DFT results

## chlorine replacing nickel at a Σ9 (221)/[1-10] symmetrical tilt grain boundary in NiAl with the CsCl structure, 1.35 at/nm² of solute
RPBE results
remark: not checked against measurements; a lower structure may exist
segregation energy from the same sort of site in bulk NiAl (negative if bound) at the most stable site: -1.03 eV